Computed values

According to SOGGA, hexagonal Ba2Cu2BiAs (P-6m2, #187) (ordered, space group P-6m2, 0% unlike pairs) has a computed electronic band gap of 0.00 eV.
According to r2SCAN+rVV10, trigonal TaWSi3C5 (P3m1, #156) (remark: doubtful: it includes the strain energy of another functional's geometry) has a ΔE_f of -0.03 eV per atom.